compound	space group	system	functional	remark	result
aragonite (CaCO3)	-	O-site vacancy, site 8d at 0.09 0.03 0.82	r2SCAN with HSE06 band edges	-	double acceptor level (2-/-) above Ev 5.38 eV; double acceptor level (2-/-) below Ec 0.84 eV
MgTeSe (Se content 62.2%)	No. 216	random solid solution	r2SCAN+rVV10	-	volume 29 Å3/atom
orthorhombic MgOHF(1 0 0) surface	No. 62	outermost layer O, subsurface H	DFT (r2SCAN)	-	outward displacement of the outermost O atoms relative to the slab centre 0.17 Å
C3H6N7NaO2	C2/c	(11-2) surface, ending in half a plane of Na2H6 over CH2NO2	r2SCAN+rVV10	-	outward displacement of the outermost Na atoms relative to the slab centre -0.90 Å
Cu2CdGeTe1.5Se2.5	No. 121	random solid solution	hybrid DFT (HSE06)	-	computed SOC-corrected band gap 0.67 eV; computed Eg bowing factor 0.30 eV
α-Al2O3	-	Zr substituting for Al adjacent to C substituting for Al	hybrid DFT (HSE06)	-	association energy ((C(Al)–Zr(Al))^2+ formed from C(Al)^+ + Zr(Al)^+, energy released on pairing) 0.66 eV
Ga7AlP8	F-43m	Cr on Ga's site, site 4a at 0 0 0	hybrid DFT (HSE06)	-	donor level (0/+) above Ev 0.24 eV; donor level (0/+) below Ec 2.03 eV; acceptor level (-/0) above Ev 1.11 eV; acceptor level (-/0) below Ec 1.16 eV; double acceptor level (2-/-) above Ev 2.04 eV; double acceptor level (2-/-) below Ec 0.23 eV
Ba2Cu2O3	C2/m	(001) surface, ending in O over Ba, from the bulk band edges	hybrid DFT (HSE06)	The ionisation energy lies outside the usual range, so it may be wrong	E_vac − E_VBM 1.9 eV
M-type TaLuO4	No. 15	F substituting for O, site 8f at 0.16 0.29 0.66	r2SCAN with HSE06 band edges	-	full width at half maximum of the emission band at 300 K for hole capture at charge 0 0.67 eV
monoclinic CoGe(0 1 0) surface	No. 12	outermost layer CoGe, subsurface CoGe	DFT (r2SCAN)	-	work function Φ 4.9 eV
TiSi2-type Al2Ru(1 1 1) surface	-	outermost layer Al, subsurface Al and Ru	DFT (r2SCAN)	-	outward displacement of the outermost Al atoms relative to the slab centre -0.17 Å
rhombohedral RhLiF6(01-12) surface	No. 148	outermost layer F, subsurface 2 F	DFT (r2SCAN)	-	computed surface electronic gap 0.14 eV
trigonal PtFeSbO6(10-12) surface	No. 163	outermost layer 2 O, subsurface 2 O and PtSb, from the bulk band edges	hybrid DFT (HSE06)	-	E_vac − E_VBM 8.0 eV
orthorhombic SnCr2TeO8(1 1 2) surface	No. 65	outermost layer 4 O, subsurface Cr2SnTe, from the bulk band edges	r2SCAN+U	-	electron affinity 5.4 eV
ZnIn2TeSe3	P1	N on Te's site	r2SCAN+rVV10 with HSE06 band edges	further charges may be stable	number of unpaired electrons in the 0 charge state 1; number of unpaired electrons in the -1 charge state 0.00
tetragonal In3CuP2Te2	No. 115	C substituting for P, in the growth that favours it most	r2SCAN+rVV10 with HSE06 band edges	-	ΔHf (EF = E_VBM + Eg/2) 2.67 eV
LiNbO2	P63/mmc	O vacancy	r2SCAN with HSE06 band edges	-	number of unpaired electrons in the 0 charge state 0.00; number of unpaired electrons in the -1 charge state 1; number of unpaired electrons in the -2 charge state 0.00
rhombohedral InCdSbTe	No. 160	Te-on-Sb antisite defect	r2SCAN+rVV10 with HSE06 band edges	-	donor level (0/+) above Ev 0.81 eV; donor level (0/+) below Ec 0.00 eV
antipolar orthorhombic ZrO2	-	N substituting for O, site 8c at 0.0 0.02 0.74	hybrid DFT (HSE06)	further charges may be stable	transition level (+/3+) above Ev 1.75 eV; transition level (+/3+) below Ec 3.63 eV; transition level (-/+) above Ev 1.77 eV; transition level (-/+) below Ec 3.61 eV
monoclinic Mn2LiO4(1 0 0) surface	No. 12	outermost layer Li, subsurface 2 O, from the bulk band edges	r2SCAN+U	-	electron affinity 4.0 eV
cubic CsGeBr3(2 2 1) surface	No. 221	outermost layer CsBr, subsurface GeBr2, from the bulk band edges	r2SCAN+rVV10	-	E_vac − E_VBM 3.9 eV
hexagonal PdLaSb(10-12) surface	No. 194	outermost layer PdSb, subsurface 2 La	r2SCAN+rVV10	-	outward displacement of the outermost Pd atoms relative to the slab centre -0.94 Å; outward displacement of the outermost Sb atoms relative to the slab centre -0.02 Å
Na2ThF6	P321	(10-11) surface, ending in half a plane of F over F and NaF, from the bulk band edges	DFT (r2SCAN)	-	E_vac − E_VBM 9.8 eV
alpha-SrSiO3	No. 15	neutral Sr-site vacancy, site 4c at 0.25 0.25 0, Sr-rich	DFT (r2SCAN)	-	formation energy before geometry optimization 12.23 eV; net magnetic moment change Δμ 2 μ_B
Ca4Al2Si2O11	C2	(100) surface, ending in half a plane of O over Ca	DFT (r2SCAN)	-	computed surface electronic gap 4.66 eV
rhombohedral TiScN2(10-11) surface	No. 166	outermost layer Sc, subsurface N	DFT (r2SCAN)	-	work function Φ 3.1 eV
cubic Fe4TiSc	No. 216	neutral Fe-site vacancy, Fe-rich	DFT (r2SCAN)	-	formation energy before geometry optimization 2.92 eV; net magnetic moment change Δμ -2.4 μ_B
hexagonal PbYb2(11-20) surface	No. 194	outermost layer PbYb2, subsurface PbYb2	DFT (r2SCAN)	-	surface energy γ 0.8 J/m^2
β-TaLi3O4	No. 15	Mg substituting for Li, site 8f at 0.04 0.1 0.13, in the growth that favours it most	r2SCAN with HSE06 band edges	further charges may be stable	defect formation energy at the valence band maximum (q = +1) -4.25 eV; defect formation energy at the valence band maximum (q = 0) 0.60 eV; defect formation energy at the valence band maximum (q = -1) 6.29 eV; defect formation energy at the valence band maximum (q = -2) 11.92 eV; defect formation energy at the valence band maximum (q = -3) 17.47 eV
Y3MnGaS7	P63	(10-10) surface, ending in half a plane of Mn over S, from the bulk band edges	DFT (r2SCAN)	-	E_vac − E_VBM 5.0 eV
orthorhombic InNi2La2(0 1 0) surface	No. 55	outermost layer La, subsurface Ni	DFT (r2SCAN)	-	surface energy γ 1.1 J/m^2
monoclinic Sn2Cd2AsP3	No. 5	O substituting for P, site 2b at 0 0.75 0.5, in the growth that favours it most	r2SCAN+rVV10 with HSE06 band edges	further charges may be stable	defect formation energy at the valence band maximum (q = +1) 1.17 eV; defect formation energy at the valence band maximum (q = 0) 1.96 eV; defect formation energy at the valence band maximum (q = -1) 2.63 eV